Simulation summary

Crystal	Space group	Theory	Result
TiV	P2_1/m	r2SCAN	electron occupation of the 3d subshell per titanium atom 3.0; mean energy of the filled titanium 3d states measured from the Fermi level -1.31 eV; electron occupation of the 3d subshell per vanadium atom 3.9; mean energy of the filled vanadium 3d states measured from the Fermi level -1.56 eV
BaSrCuGe3	Fmmm	r2SCAN	electron occupation of the 5p subshell per barium atom 6.0; mean energy of the filled barium 5p states measured from the Fermi level -13.48 eV; electron occupation of the 3d subshell per copper atom 9.8; mean energy of the filled copper 3d states measured from the Fermi level -3.13 eV; electron occupation of the 4s subshell per germanium atom 1.5; mean energy of the filled germanium 4s states measured from the Fermi level -8.51 eV
CoAl2Br8	C2/m	r2SCAN+U+rVV10	electron occupation of the 3d subshell per cobalt atom 7.3; barycentre of the filled part of the Co 3d band referenced to the valence band edge Ev -3.42 eV; electron occupation of the 3p subshell per aluminum atom 1.6; electron occupation of the 4p subshell per bromine atom 5.4; barycentre of the filled part of the Br 4p band referenced to the valence band edge Ev -1.61 eV
ZrCo2Sn2	Pmmn	r2SCAN	electron occupation of the 4d subshell per zirconium atom 3.2; mean energy of the filled zirconium 4d states measured from the Fermi level -2.50 eV; electron occupation of the 3d subshell per cobalt atom 8.0; mean energy of the filled cobalt 3d states measured from the Fermi level -1.81 eV; electron occupation of the 5s subshell per tin atom 1.4; mean energy of the filled tin 5s states measured from the Fermi level -8.04 eV
Ni2AuTe3	P-3m1	r2SCAN	electron occupation of the 5p subshell per tellurium atom 4.2; mean energy of the filled tellurium 5p states measured from the Fermi level -3.39 eV
NaPbMoF6	P-31c	r2SCAN+U	electron occupation of the 2p subshell per fluorine atom 5.6; barycentre of the filled part of the F 2p band referenced to the valence band edge Ev -4.34 eV
Cr2VI6	C2/m	r2SCAN+U+rVV10	electron occupation of the 3d subshell per chromium atom 4.7; barycentre of the filled part of the Cr 3d band referenced to the valence band edge Ev -2.41 eV; electron occupation of the 3d subshell per vanadium atom 3.7; barycentre of the filled part of the V 3d band referenced to the valence band edge Ev -1.42 eV; electron occupation of the 5p subshell per iodine atom 5.4; barycentre of the filled part of the I 5p band referenced to the valence band edge Ev -3.19 eV
CH3Cl3Sn	Pnma	r2SCAN+rVV10	electron occupation of the 5s subshell per tin atom 1.1; barycentre of the filled part of the Sn 5s band referenced to the valence band edge Ev -6.97 eV; electron occupation of the 5p subshell per tin atom 1.7; electron occupation of the 2p subshell per carbon atom 3.6; barycentre of the filled part of the C 2p band referenced to the valence band edge Ev -3.12 eV; electron occupation of the 1s subshell per hydrogen atom 0.8
Cs2Ac2IrO7	R-3c	r2SCAN	electron occupation of the 5d subshell per iridium atom 6.0; barycentre of the filled part of the Ir 5d band referenced to the valence band edge Ev -4.79 eV; electron occupation of the 2p subshell per oxygen atom 4.8; barycentre of the filled part of the O 2p band referenced to the valence band edge Ev -2.16 eV
CaLaZnSn	F-43m	r2SCAN	electron occupation of the 5s subshell per tin atom 1.5; mean energy of the filled tin 5s states measured from the Fermi level -7.48 eV; electron occupation of the 5p subshell per tin atom 3.4; mean energy of the filled tin 5p states measured from the Fermi level -2.02 eV
Zr6MnSb2	P-62m	r2SCAN	electron occupation of the 5p subshell per antimony atom 3.7; mean energy of the filled antimony 5p states measured from the Fermi level -3.58 eV
SrAgP	P-6m2	r2SCAN	electron occupation of the 4d subshell per silver atom 9.8; mean energy of the filled silver 4d states measured from the Fermi level -5.57 eV; electron occupation of the 3p subshell per phosphorus atom 4.6; mean energy of the filled phosphorus 3p states measured from the Fermi level -2.76 eV
LaNiPtSn2	P2_1/m	r2SCAN	electron occupation of the 5d subshell per lanthanum atom 2.1; mean energy of the filled lanthanum 5d states measured from the Fermi level -2.50 eV; electron occupation of the 4f subshell per lanthanum atom 0.2; mean energy of the filled lanthanum 4f states measured from the Fermi level -1.73 eV; electron occupation of the 3d subshell per nickel atom 8.9; mean energy of the filled nickel 3d states measured from the Fermi level -1.73 eV
RbEuBeF6	P2_1/m	r2SCAN	electron occupation of the 4p subshell per rubidium atom 5.9; barycentre of the filled part of the Rb 4p band referenced to the valence band edge Ev -7.59 eV; electron occupation of the 5d subshell per europium atom 1.0; barycentre of the filled part of the Eu 5d band referenced to the valence band edge Ev -3.24 eV; electron occupation of the 4f subshell per europium atom 6.1; barycentre of the filled part of the Eu 4f band referenced to the valence band edge Ev -0.48 eV
Pd2AlSn	P4/mmm	r2SCAN	electron occupation of the 5p subshell per tin atom 2.6; mean energy of the filled tin 5p states measured from the Fermi level -4.11 eV
Mg5Si2O8F2	P2_1/c	r2SCAN	electron occupation of the 3p subshell per silicon atom 0.9; barycentre of the filled part of the Si 3p band referenced to the valence band edge Ev -3.70 eV; electron occupation of the 2p subshell per oxygen atom 5.3; barycentre of the filled part of the O 2p band referenced to the valence band edge Ev -2.10 eV; electron occupation of the 2p subshell per fluorine atom 5.8; barycentre of the filled part of the F 2p band referenced to the valence band edge Ev -3.34 eV
Ca2LaGa4	Immm	r2SCAN	electron occupation of the 5d subshell per lanthanum atom 2.0; mean energy of the filled lanthanum 5d states measured from the Fermi level -1.78 eV; electron occupation of the 4f subshell per lanthanum atom 0.1; mean energy of the filled lanthanum 4f states measured from the Fermi level -1.31 eV; electron occupation of the 4s subshell per gallium atom 1.2; mean energy of the filled gallium 4s states measured from the Fermi level -6.17 eV
VNi15Sn4	P4/mmm	r2SCAN	electron occupation of the 3d subshell per vanadium atom 3.9; mean energy of the filled vanadium 3d states measured from the Fermi level -2.98 eV; electron occupation of the 3d subshell per nickel atom 8.9; mean energy of the filled nickel 3d states measured from the Fermi level -2.02 eV; electron occupation of the 5s subshell per tin atom 1.5; mean energy of the filled tin 5s states measured from the Fermi level -8.73 eV
BiIn2Te3	Immm	r2SCAN+rVV10	electron occupation of the 5p subshell per indium atom 1.5; electron occupation of the 5s subshell per tellurium atom 1.7; mean energy of the filled tellurium 5s states measured from the Fermi level -11.52 eV; electron occupation of the 5p subshell per tellurium atom 4.3; mean energy of the filled tellurium 5p states measured from the Fermi level -3.17 eV
Ti6MnBi2	P-62m	r2SCAN	electron occupation of the 3d subshell per titanium atom 3.0; mean energy of the filled titanium 3d states measured from the Fermi level -1.46 eV; electron occupation of the 3d subshell per manganese atom 5.8; mean energy of the filled manganese 3d states measured from the Fermi level -2.48 eV; electron occupation of the 6s subshell per bismuth atom 1.6; mean energy of the filled bismuth 6s states measured from the Fermi level -11.98 eV
ThZn4	I4/mmm	r2SCAN	electron occupation of the 6d subshell per thorium atom 3.8; mean energy of the filled thorium 6d states measured from the Fermi level -1.90 eV; electron occupation of the 5f subshell per thorium atom 0.5; mean energy of the filled thorium 5f states measured from the Fermi level -1.36 eV; electron occupation of the 3d subshell per zinc atom 9.9; mean energy of the filled zinc 3d states measured from the Fermi level -7.27 eV
Ti4CuGa	Cmmm	r2SCAN	electron occupation of the 3d subshell per titanium atom 2.9; mean energy of the filled titanium 3d states measured from the Fermi level -1.42 eV; electron occupation of the 3d subshell per copper atom 9.7; mean energy of the filled copper 3d states measured from the Fermi level -3.32 eV; electron occupation of the 4s subshell per gallium atom 1.3; mean energy of the filled gallium 4s states measured from the Fermi level -6.83 eV
Y6O5F8	P2_1/c	r2SCAN	electron occupation of the 4d subshell per yttrium atom 1.1; barycentre of the filled part of the Y 4d band referenced to the valence band edge Ev -2.98 eV; electron occupation of the 2p subshell per oxygen atom 4.9; barycentre of the filled part of the O 2p band referenced to the valence band edge Ev -1.42 eV; electron occupation of the 2p subshell per fluorine atom 5.6; barycentre of the filled part of the F 2p band referenced to the valence band edge Ev -4.13 eV
Y3IrSn	Cmcm	r2SCAN	electron occupation of the 5p subshell per tin atom 3.2; mean energy of the filled tin 5p states measured from the Fermi level -2.07 eV